Calculated properties

According to r2SCAN+rVV10, Ba4RhCu (P2/m) (remark: metallic, and in good metals electrons carry most of the heat) has a bulk over shear modulus of 2.13, a longitudinal sound speed of 2.10 km/s, a transverse sound speed of 1.13 km/s, a mean sound speed of 1.26 km/s, a Debye temperature of 107 K and a minimum lattice thermal conductivity of 0.20 W/(m K). According to r2SCAN meta-GGA, Al8Ge (I4/mmm) (remark: metallic, and in good metals electrons carry most of the heat) has a bulk over shear modulus of 2.83, a longitudinal sound speed of 6.28 km/s, a transverse sound speed of 3.08 km/s, a mean sound speed of 3.46 km/s, a Debye temperature of 408 K and a minimum lattice thermal conductivity of 1.1 W/(m K). At the r2SCAN+rVV10 level, La4Te3S (R-3m) (remark: metallic, and in good metals electrons carry most of the heat) shows a bulk over shear modulus of 2.23, a longitudinal sound speed of 4.03 km/s, a transverse sound speed of 2.13 km/s, a mean sound speed of 2.38 km/s, a Debye temperature of 225 K and a minimum lattice thermal conductivity of 0.46 W/(m K). At the r2SCAN+U level, Cs3CrF7 (Pbam) shows a bulk over shear modulus of 2.83, a longitudinal sound speed of 2.94 km/s, a transverse sound speed of 1.44 km/s, a mean sound speed of 1.62 km/s, a Debye temperature of 178 K and a minimum lattice thermal conductivity of 0.44 W/(m K). At the r2SCAN meta-GGA level, Be3(PO4)2·2H2O (C2/c) shows a bulk over shear modulus of 1.38, a longitudinal sound speed of 6.76 km/s, a transverse sound speed of 4.10 km/s, a mean sound speed of 4.53 km/s, a Debye temperature of 646 K and a minimum lattice thermal conductivity of 1.9 W/(m K). At the r2SCAN+rVV10 level, C14H26CdN2O12 (P-1) shows a bulk over shear modulus of 2.40, a longitudinal sound speed of 3.99 km/s, a transverse sound speed of 2.07 km/s, a mean sound speed of 2.31 km/s, a Debye temperature of 332 K and a minimum lattice thermal conductivity of 1.1 W/(m K). At the r2SCAN meta-GGA level, SrCaZnGa (Amm2) (remark: metallic, and in good metals electrons carry most of the heat) shows a bulk over shear modulus of 1.87, a longitudinal sound speed of 3.73 km/s, a transverse sound speed of 2.08 km/s, a mean sound speed of 2.32 km/s, a Debye temperature of 226 K and a minimum lattice thermal conductivity of 0.47 W/(m K). At the r2SCAN+rVV10 level, C3H7NS (P212121) shows a bulk over shear modulus of 2.55, a longitudinal sound speed of 3.59 km/s, a transverse sound speed of 1.82 km/s, a mean sound speed of 2.04 km/s, a Debye temperature of 286 K and a minimum lattice thermal conductivity of 0.89 W/(m K). At the r2SCAN meta-GGA level, Pt2AlO6 (Pnnm) (remark: metallic, and in good metals electrons carry most of the heat) shows a bulk over shear modulus of 2.01, a longitudinal sound speed of 5.83 km/s, a transverse sound speed of 3.19 km/s, a mean sound speed of 3.56 km/s, a Debye temperature of 485 K and a minimum lattice thermal conductivity of 1.4 W/(m K). At the r2SCAN+rVV10 level, C11H11N3S2 (P-1) shows a bulk over shear modulus of 2.24, a longitudinal sound speed of 3.69 km/s, a transverse sound speed of 1.96 km/s, a mean sound speed of 2.19 km/s, a Debye temperature of 301 K and a minimum lattice thermal conductivity of 0.90 W/(m K). According to r2SCAN+rVV10, Ba2ZnGeO (P21/m) has a bulk over shear modulus of 1.79, a longitudinal sound speed of 3.90 km/s, a transverse sound speed of 2.21 km/s, a mean sound speed of 2.46 km/s, a Debye temperature of 247 K and a minimum lattice thermal conductivity of 0.53 W/(m K). According to r2SCAN meta-GGA, MnCo2InN (P4/mmm) (remark: metallic, and in good metals electrons carry most of the heat) has a bulk over shear modulus of 2.12, a longitudinal sound speed of 5.85 km/s, a transverse sound speed of 3.15 km/s, a mean sound speed of 3.52 km/s, a Debye temperature of 460 K and a minimum lattice thermal conductivity of 1.3 W/(m K). At the r2SCAN meta-GGA level, YSc2Mg2 (Cmcm) (remark: metallic, and in good metals electrons carry most of the heat) shows a bulk over shear modulus of 2.26, a longitudinal sound speed of 5.07 km/s, a transverse sound speed of 2.67 km/s, a mean sound speed of 2.99 km/s, a Debye temperature of 302 K and a minimum lattice thermal conductivity of 0.67 W/(m K). At the r2SCAN meta-GGA level, Cu6InO8 (Fm-3m) shows a bulk over shear modulus of 3.64, a longitudinal sound speed of 6.15 km/s, a transverse sound speed of 2.76 km/s, a mean sound speed of 3.11 km/s, a Debye temperature of 397 K and a minimum lattice thermal conductivity of 1.2 W/(m K). According to r2SCAN+rVV10, Sn(SCN)F (Pnma) has a bulk over shear modulus of 2.14, a longitudinal sound speed of 2.94 km/s, a transverse sound speed of 1.58 km/s, a mean sound speed of 1.76 km/s, a Debye temperature of 195 K and a minimum lattice thermal conductivity of 0.47 W/(m K). According to r2SCAN meta-GGA, BaPt2P3 (P21/c) has a bulk over shear modulus of 2.69, a longitudinal sound speed of 4.35 km/s, a transverse sound speed of 2.17 km/s, a mean sound speed of 2.43 km/s, a Debye temperature of 256 K and a minimum lattice thermal conductivity of 0.60 W/(m K). At the r2SCAN+rVV10 level, C2H8CdCl2N4S2 (Pmn21) shows a bulk over shear modulus of 2.00, a longitudinal sound speed of 3.66 km/s, a transverse sound speed of 2.00 km/s, a mean sound speed of 2.23 km/s, a Debye temperature of 287 K and a minimum lattice thermal conductivity of 0.80 W/(m K). At the r2SCAN meta-GGA level, Ta4Nb5Au (P4/mmm) (remark: metallic, and in good metals electrons carry most of the heat) shows a bulk over shear modulus of 4.12, a longitudinal sound speed of 4.43 km/s, a transverse sound speed of 1.90 km/s, a mean sound speed of 2.14 km/s, a Debye temperature of 244 K and a minimum lattice thermal conductivity of 0.67 W/(m K). According to r2SCAN meta-GGA, Zr3Co3Ga (Cmcm) (remark: metallic, and in good metals electrons carry most of the heat) has a bulk over shear modulus of 3.61, a longitudinal sound speed of 5.27 km/s, a transverse sound speed of 2.37 km/s, a mean sound speed of 2.67 km/s, a Debye temperature of 317 K and a minimum lattice thermal conductivity of 0.88 W/(m K). According to r2SCAN meta-GGA, TaV5Mn6 (Cmmm) (remark: metallic, and in good metals electrons carry most of the heat) has a bulk over shear modulus of 1.23, a longitudinal sound speed of 4.92 km/s, a transverse sound speed of 3.07 km/s, a mean sound speed of 3.39 km/s, a Debye temperature of 424 K and a minimum lattice thermal conductivity of 1.1 W/(m K). According to r2SCAN meta-GGA, TaCo3Zn2 (Cmmm) (remark: metallic, and in good metals electrons carry most of the heat) has a bulk over shear modulus of 1.79, a longitudinal sound speed of 5.21 km/s, a transverse sound speed of 2.95 km/s, a mean sound speed of 3.28 km/s, a Debye temperature of 420 K and a minimum lattice thermal conductivity of 1.1 W/(m K). According to r2SCAN meta-GGA, CuSeO4 (P21/m) has a bulk over shear modulus of 2.04, a longitudinal sound speed of 4.61 km/s, a transverse sound speed of 2.51 km/s, a mean sound speed of 2.80 km/s, a Debye temperature of 362 K and a minimum lattice thermal conductivity of 1.0 W/(m K). At the r2SCAN meta-GGA level, Zr3AuCN (P-3m1) (remark: metallic, and in good metals electrons carry most of the heat) shows a bulk over shear modulus of 2.46, a longitudinal sound speed of 5.60 km/s, a transverse sound speed of 2.88 km/s, a mean sound speed of 3.22 km/s, a Debye temperature of 386 K and a minimum lattice thermal conductivity of 1.0 W/(m K). At the r2SCAN meta-GGA level, Ca3Pd8Pt (R-3m) (remark: metallic, and in good metals electrons carry most of the heat) shows a bulk over shear modulus of 2.72, a longitudinal sound speed of 4.53 km/s, a transverse sound speed of 2.25 km/s, a mean sound speed of 2.53 km/s, a Debye temperature of 286 K and a minimum lattice thermal conductivity of 0.72 W/(m K). According to r2SCAN+rVV10, SnSO4 (Pnma) has a bulk over shear modulus of 1.79, a longitudinal sound speed of 3.46 km/s, a transverse sound speed of 1.96 km/s, a mean sound speed of 2.18 km/s, a Debye temperature of 270 K and a minimum lattice thermal conductivity of 0.71 W/(m K). At the r2SCAN meta-GGA level, Rh2ZnSn (Fm-3m) (remark: metallic, and in good metals electrons carry most of the heat) shows a bulk over shear modulus of 6.53, a longitudinal sound speed of 4.62 km/s, a transverse sound speed of 1.65 km/s, a mean sound speed of 1.87 km/s, a Debye temperature of 226 K and a minimum lattice thermal conductivity of 0.73 W/(m K). According to r2SCAN meta-GGA, Ba2Cu3P4 (Ibam) (remark: metallic, and in good metals electrons carry most of the heat) has a bulk over shear modulus of 1.71, a longitudinal sound speed of 4.89 km/s, a transverse sound speed of 2.81 km/s, a mean sound speed of 3.12 km/s, a Debye temperature of 343 K and a minimum lattice thermal conductivity of 0.80 W/(m K). At the r2SCAN meta-GGA level, TiMn2C (P4/nmm) (remark: metallic, and in good metals electrons carry most of the heat) shows a bulk over shear modulus of 1.12, a longitudinal sound speed of 6.95 km/s, a transverse sound speed of 4.44 km/s, a mean sound speed of 4.87 km/s, a Debye temperature of 632 K and a minimum lattice thermal conductivity of 1.7 W/(m K). At the r2SCAN meta-GGA level, MnCo5Al6 (Cmmm) (remark: metallic, and in good metals electrons carry most of the heat) shows a bulk over shear modulus of 1.63, a longitudinal sound speed of 7.01 km/s, a transverse sound speed of 4.07 km/s, a mean sound speed of 4.52 km/s, a Debye temperature of 591 K and a minimum lattice thermal conductivity of 1.6 W/(m K). According to r2SCAN meta-GGA, TiMn4Al3 (P4/mmm) (remark: metallic, and in good metals electrons carry most of the heat) has a bulk over shear modulus of 2.37, a longitudinal sound speed of 5.28 km/s, a transverse sound speed of 2.74 km/s, a mean sound speed of 3.07 km/s, a Debye temperature of 377 K and a minimum lattice thermal conductivity of 1.0 W/(m K). According to r2SCAN meta-GGA, BaCaPt2Ga4 (Amm2) (remark: metallic, and in good metals electrons carry most of the heat) has a bulk over shear modulus of 2.43, a longitudinal sound speed of 3.48 km/s, a transverse sound speed of 1.79 km/s, a mean sound speed of 2.01 km/s, a Debye temperature of 214 K and a minimum lattice thermal conductivity of 0.50 W/(m K). At the r2SCAN meta-GGA level, La2O2Te (P63/mmc) shows a bulk over shear modulus of 1.91, a longitudinal sound speed of 4.79 km/s, a transverse sound speed of 2.66 km/s, a mean sound speed of 2.96 km/s, a Debye temperature of 311 K and a minimum lattice thermal conductivity of 0.70 W/(m K).